Calculated properties

Formula, Symmetry, Theory, Theoretical Eg^dir [eV]
InGaAl2Sb4, Cm, HSE06@PBE, 0.924